r²SCAN+rVV10 predicts that V2TeO6 (C2/c) has a magnetization M of 0.2 μB per atom.

PBE predicts that Rb2AgMnCl6 (I4/mmm) has a magnetization M of 0.4 μB per atom.

r²SCAN predicts that Li2MnOS (I4/mmm) has a volume per atom of 12 Å³ per atom.

HSE06 predicts that K2Ba5Sb4 (P-42m) has a calculated smallest valence-to-conduction band separation at the same k-point of 1.65 eV.

r²SCAN0 gives LiPF6 (P-31c) a calculated smallest valence-to-conduction band separation at the same k-point of 12.59 eV, a mass density of 3.16 g/cc and an E_hull (compound itself excluded from the hull) of 12 meV per atom. As measured, LiPF6 (R-3) has a density of 2.84 g/cm³.

PBE predicts that Ba2Bi2O5 (P2_1/m) has a ΔEf of -1.9 eV per atom.

r²SCAN+U gives V2Cl5F (Fdd2) a calculated smallest valence-to-conduction band separation at the same k-point of 1.58 eV.

r²SCAN gives Cs2TlCrF6 (Fm-3m) a mass density of 5.49 g/cc, an E_hull (compound itself excluded from the hull) of -28 meV per atom and an atomization energy per atom of 4.14 eV per atom.

PBE predicts that TbCuZn (Imm2) has a mass density of 8.34 g/cc and a DOS at EF of 0.76 per eV per atom.

r²SCAN+U gives GaCrWO6 (Cmmm) a ΔEf of -2.2 eV per atom.

HSE06 gives Rb2NaGdF6 (I4/m) a calculated energy gap of 8.4 eV.

r²SCAN+U+rVV10 predicts that CuFeCl6 (R3) has a magnetization M of 0.0 μB per atom.